Calculated properties

monoclinic VAlO$_{3}$(0 1 0) (No. 11), 12.2-Å-thick slab
functional: DFT-HSE06
remark: not the ground state
ionization potential: 5.27 eV

monoclinic Ni$_{3}$Sb$_{2}$As$_{2}$(0 1 0) (No. 14), 12.7-Å-thick slab
functional: BLYP
theoretical band gap: 0.00 eV

B1 chromium nitride(0 0 1), 18.2-Å-thick slab
functional: r2SCAN+rVV10
remark: not the ground state; doubtful: it includes the strain energy of another functional's geometry
surface energy: 1.86 J m⁻²

monoclinic Ca$_{2}$YO$_{3}$ (No. 12)
functional: HISS
near-Fermi-level density of states (DOS, window half-width ≈ 0.4 eV): 0.163 states/eV per atom

monoclinic HgPtCl$_{6}$ (No. 12), sheet, layer count 1
functional: SCAN+rVV10
ionization potential: 6.95 eV

orthorhombic CoPd$_{5}$Cu$_{6}$Sn$_{4}$ (No. 69)
functional: DFT-PBEsol
net magnetic moment μ: 0.08 Bohr magnetons per atom

monoclinic InGa$_{3}$Se$_{3}$S (No. 6), sheet, 2-layer
functional: DFT (LDA)
ionization potential: 5.64 eV

orthorhombic Sr$_{2}$SnO$_{4}$ (strontium orthostannate) (No. 64), Sn-site Ga, substituted fraction x = 1/4
functional: DFT-r2SCAN
ΔE$_{sub}$: 1.62 eV

monoclinic Ti$_{4}$InGa(1 1 0) (No. 12), 11.4-Å-thick slab
functional: DFT (LDA)
electron work function: 3.06 eV

monoclinic TaSn$_{3}$S$_{4}$Se$_{4}$ (No. 6), sheet, 2-layer
functional: HISS
theoretical band gap: 0.00 eV

tetragonal RuPtNi$_{2}$Al$_{4}$ (No. 99), neutral vacant Al site (next to 6 Al, 4 Ni and 4 Pt), 32-atom supercell, elemental reference states
functional: DFT-r2SCAN
E$_{form}$: 1.91 eV

Hf2N (Pnnm), neutral H interstitial, 24-atom cell, N-rich
functional: DFT-PBEsol
E$_{form}$: -0.69 eV

ScO2 (C2/m), P substituting for O (next to 4 Sc), 1 in 16
functional: DFT-PBEsol
remark: doubtful
theoretical width of the largest electronic gap close to E$_{F}$: 1.165 eV

γ-zirconium monohydride(1 0 1) (No. 131), 5.4-Å-thick slab
functional: DFT-r2SCAN
surface energy: 1.65 J m⁻²

orthorhombic Si$_{6}$CGe$_{5}$ (No. 21), neutral vacant Ge site (site 2 of 3), 24-atom supercell, elemental reference states
functional: MACE-MPA-0 (machine-learned potential)
E$_{form}$: 2.12 eV

orthorhombic SrBiAs (No. 63)
functional: r2SCAN+D3(BJ)+SOC
remark: doubtful
near-Fermi-level density of states (DOS, window half-width ≈ 0.2 eV): 0.228 states/eV per atom

orthorhombic TiNb$_{2}$(0 0 1) (No. 63), 9.5-Å-thick slab
functional: DFT-r2SCAN
surface energy: 2.04 J m⁻²

monoclinic Hf$_{3}$Co$_{4}$Ge$_{2}$Si$_{2}$ (No. 12), Hf-site Sc (6-fold site), substituted fraction x = 1/9
functional: DFT-r2SCAN
ΔE$_{sub}$: -0.29 eV

YCuPbS3 (Pnma), Bi substituting for Pb, 1 in 8
functional: DFT-PBEsol
remark: doubtful
total magnetic moment per cell: 0.336 μ_B
max. atomic spin moment m$_{s}$: 0.082 μ_B

hexagonal Al$_{3}$PAs$_{2}$(10$\bar{1}$0) (No. 186), 3.4-Å-thick slab
functional: HSEsol
CBM depth below vacuum: 2.91 eV

Hf3TiSe6Te2 (P2/m)
functional: r2SCAN+D3(BJ)
near-Fermi-level density of states (DOS, window half-width ≈ 0.4 eV): 0.252 states/eV per atom

ZrSi2O6 (C2/c), As substituting for O (site 3 of 3), 1 in 24
functional: DFT-r2SCAN
total magnetic moment per cell: 1 μ_B
max. atomic spin moment m$_{s}$: 0.389 μ_B

SnTaNbO6 (Cm)
functional: DFT-r2SCAN
enthalpy of formation: -2.58 eV/atom

A15 V$_{3}$Sn, Sn-site Sb, substituted fraction x = 1/8
functional: TM
remark: doubtful: it includes the strain energy of another functional's geometry
ΔE$_{sub}$: -0.67 eV